1. InAl3Sb4 (space group Pm), at 0.5 GPa: DFT (LDA) calculated band gap 0.71 eV
2. In2 O3 (space group P-4m2): DFT-HSE06 calculated band gap 0.00 eV; vs observed: In2 O3 (Ia-3): band gap 2.62 eV (single crystal, indirect forbidden transition, optical absorption)
3. Br4 Cd1 Hg1 (space group P-4m2): DFT-r2SCAN calculated band gap 2.16 eV
4. Ge1 Si3 Sn4 (space group Pmm2), +2.4% biaxial strain in the (010) plane: rSCAN calculated band gap 0.00 eV